Computed values

r2SCAN gives ScLu3O6 [R-3] a 2p-projected electron count per O site in the occupied bands of 5.0 and an occupied O 2p band center relative to the valence band maximum of -1.88 eV.
r2SCAN+rVV10 predicts that C14H18Cl3NO2S [P21] has an energy above the convex hull of 235 meV per atom, a cohesive energy per atom of 4.48 eV/atom and a ρ_calc of 1.51 g/cm3.